Calculated properties

Ba4SbAs3O14 (C2/m) by hybrid DFT (HSE06) (remark: doubtful: it includes the strain energy of another functional's geometry) -> enthalpy of mixing ΔH_mix from the Imma end members Ba2Sb2O7 and Ba2As2O7 -16.07 meV/atom